DFT results

## Y4GaSbS9 [Aea2]
r²SCAN results
E_above_hull: 0.0 meV/atom
E<sub>coh</sub>: 5.03 eV/atom
density ρ: 4.19 g/cm³
formation energy per atom including spin-orbit coupling: -1.798 eV/atom
lab value: Y4GaSbS9 (orthorhombic): density = 4.269 g/cm³ (X-ray density)

## monoclinic strontium tetrafluoroborate (Sr(BF<sub>4</sub>)<sub>2</sub>) [No. 12]
r²SCAN results
E_above_hull: 11 meV/atom
E<sub>coh</sub>: 5.40 eV/atom
density ρ: 3.45 g/cm³